Q: What does r2SCAN+rVV10 give for PbSi₃C₃Sn (P3m1)?
A: The energy of formation is 0.38 eV/atom.

Q: What does r2SCAN+SOC give for CdMoTa₂ (Fm3̄m)?
A: The energy of formation is 0.24 eV/atom.

Task: estimate the LDA result for ordered GaP₀.₆As₀.₄ (R3m) (remark: doubtful: it includes the strain energy of another functional's geometry).
Answer: energy of formation -0.35 eV/atom

Task: estimate the PET-OMAD-S (machine-learned potential) result for Ti3Al5 (Pmmm).
Answer: energy of formation -0.41 eV/atom

Q: What does PET-OMat-S (machine-learned potential) give for NiCo₂Cu (P6̄m2)?
A: The energy of formation is 0.08 eV/atom.

Q: What does RPBE give for HgCd₆Te₇ (R3m)?
A: The energy of formation is -0.44 eV/atom.

Task: estimate the r²SCAN result for IrSTe (Cm) (remark: doubtful: it includes the strain energy of another functional's geometry).
Answer: energy of formation -0.33 eV/atom

Task: estimate the GGA-PBEsol result for W₄N₃ (I4/mmm).
Answer: energy of formation -0.10 eV/atom